Compound	Space group	Functional	Calculated band gap [eV]
orthorhombic Cd$_2$SnSiN$_4$	Pmn2$_1$	HSE	1.4
tetragonal KNaLaNbO$_5$	P4/nmm	HSE	5.1
Ga4GeSb2Te	I-4	HSE	0.9
tetragonal CsLiZnS$_2$	I$\bar{4}$m2	DD-r2SCANH with spin-orbit coupling	4.7
triclinic Pb$_2$B$_2$O$_5$	P1	an optimally tuned hybrid with spin-orbit coupling	4.3
orthorhombic Sr$_3$Cu$_2$Sn$_7$	Cmmm	r²SCAN	0.0
tetragonal Li$_2$PdH$_2$	I4/mmm	r²SCAN	0.0
monoclinic InGa$_2$Sb$_3$	Cc	HSE06+D3	0.9